{"formula": "YPd7Si2", "sg": "I4/mmm", "xc": "DFT-PBEsol", "density of states within about 0.4 eV of the Fermi level [states/eV per atom]": 0.300}